Simulation summary

hexagonal Ti2AlC (P63/mmc), vacancy-mediated Bi diffusion, on Al's site, paired with a vacancy of Al by optB86b-vdW on r2SCAN geometries (remark: not checked against measurements; activation energies built on it missed their lab check) → migration energy in the (001) plane 0.82 eV, highest saddle-point energy for solute jumps, relative to the most stable solute–vacancy pair 0.75 eV
theta-aluminum oxide, Pd hopping between interstitial positions, path: the lowest for long-range travel along one line, charge +2 by r²SCAN (remark: not checked against measurements) → barrier height for migration 1.03 eV